Calculations on Ti5Co2CuC5 [P4/mmm] with r2SCAN yield a heat of formation of -0.66 eV atom⁻¹.
With r2SCAN+rVV10, we obtain for monoclinic Pt3TiSb5 [P2_1] a heat of formation of -0.55 eV atom⁻¹.
With r2SCAN, we obtain for cubic Al2Be3Cu16 [Fm-3m] a heat of formation of -0.05 eV atom⁻¹.
With r2SCAN, we obtain for tetragonal GaMn2Si [P4mm] a heat of formation of -0.20 eV atom⁻¹.
With r2SCAN+U, we obtain for monoclinic TiCrO4 [Cc] a heat of formation of -2.63 eV atom⁻¹.
Calculations on La6In2BCl [Fm-3m] with HSEsol yield a heat of formation of -0.63 eV atom⁻¹.
With r2SCAN, we obtain for monoclinic In2Li3Se4F [P2_1] a heat of formation of -1.44 eV atom⁻¹.
With r2SCAN, we obtain for tetragonal SnAs4 [I4_1/a] a heat of formation of 0.23 eV atom⁻¹.
Calculations on cubic InPdCoZr [F-43m] with PBEsol yield a heat of formation of -0.46 eV atom⁻¹.
With r2SCAN, we obtain for trigonal InLi4O2 [P-3m1] a heat of formation of -1.63 eV atom⁻¹.
With r2SCAN+rVV10, we obtain for tetragonal TiAl2S4 [I-42d] a heat of formation of -1.34 eV atom⁻¹.
Calculations on monoclinic Ti2Mg2Se5 [C2/m] with r2SCAN+rVV10 yield a heat of formation of -1.38 eV atom⁻¹.